{"formula": "tetragonal Sr3GeO5", "sg": "I4cm, tetragonal", "xc": "r2SCAN+rVV10", "volumetric mass density [g/cm3]": 5.26, "energy above the convex hull of competing phases [meV atom⁻¹]": 18, "E_coh per atom [eV/atom]": 5.52}
{"formula": "monoclinic ScLaNaSbO6", "sg": "P2_1, monoclinic", "xc": "hybrid DFT (HSE06)", "atomic volume [Å^3/atom]": 12.6}
{"formula": "cubic antiperovskite Ca3SbN", "xc": "r2SCAN's bands fitted to HSE06's (with spin-orbit coupling)", "Eg of the adopted band structure in HSE06 with spin-orbit interaction [eV]": 0.95}
{"formula": "monoclinic In2Si2O7", "sg": "C2/m, monoclinic", "case": "temperature: 300, mass of: In, mass: 16.0", "xc": "Boltzmann equation in r2SCAN, with In's mass set to 16", "coherence fraction κC/(κP + κC) at room temperature from r2SCAN BTE calculations with one element's mass modified [%]": 3.64, "Γ_4ph/Γ_total of heat-carrying phonons at room temperature (r2SCAN, BTE, mass of one element changed) [%]": 11.8, "mean free path above which phonons carry half of the heat at room temperature (Boltzmann transport equation, r²SCAN, altered mass for one element) [nm]": 67.9, "r2SCAN phonon thermal conductivity in the a direction at room temperature from Boltzmann transport theory with one element's mass artificially altered [W/m-K]": 13.20, "b-axis lattice thermal conductivity at room temperature (BTE, r2SCAN) with the atomic mass of one element changed [W/m-K]": 12.58, "r²SCAN Boltzmann transport lattice thermal conductivity κ_lat along c at room temperature with an artificial mass for one element [W/m-K]": 15.98}